DFT-PBE run on La3Ru (Pnma), (010) surface finished: vacuum work function = 2.54 eV
DFT-r2SCAN run on orthorhombic MgZnO₂ (magnesium zinc oxide) (Pmmn) finished: ρ = 5.31 g/cm3, ΔE vs. competing phases = 49 meV/atom, E_coh = 4.47 eV atom⁻¹
rev-vdW-DF2 run on HfW2O8 (P-3m1) finished: ρ = 6.19 g/cm3, ΔE vs. competing phases = 60 meV/atom
r2SCAN+rVV10 run on orthorhombic TlCaI₃ (thallium calcium iodide) (Pnma) finished: calculated Eg^dir = 3.45 eV
r2SCAN+rVV10 run on cubic LaIn₃ intermetallic (Pm3̄m) finished: cell volume per atom = 26.6 Å³ per atom
r2SCAN+D4 run on r-boron nitride (0001) surface (R3m) finished: γ_surf = 0.17 J/m2
DFT-r2SCAN run on monoclinic RaBaPt₂Si₂ (radium barium platinum silicide) (P2₁), (100) face finished: γ_surf = 0.93 J/m2
DFT-r2SCAN run on rhombohedral ScAlCO (R3̄m) finished: magnetic moment = 0.00 Bohr magnetons per atom
DFT-r2SCAN run on orthorhombic SmVB₄ (samarium vanadium boride) (Pbam) finished: bulk elastic modulus = 209 GPa
RPBE run on orthorhombic NiCu₃Zn intermetallic (Cmmm), (151) face (remark: relaxed again to a volume 8% larger than its try's) finished: hydrogen adsorption energy calculated with the RPBE functional = -0.40 eV, RPBE adsorption energy of CH₃ = 0.95 eV, DFT-RPBE adsorption energy of atomic hydrogen minus that of CH₃ = -1.35 eV
DFT-r2SCAN run on trigonal SiBS₃ (P3̄) finished: cell volume per atom = 21.0 Å³ per atom
the learned potential PET-MAD (on structures that it relaxed and DFT didn't) run on orthorhombic Ag₂CdBr₄ (silver cadmium bromide) (Imma), ion: Ag, by: vacancy finished: Ag vacancy migration barrier from a machine-learned potential = 0.14 eV, ML-potential V_Ag diffusion barrier E_mig for transport in all three directions = 0.41 eV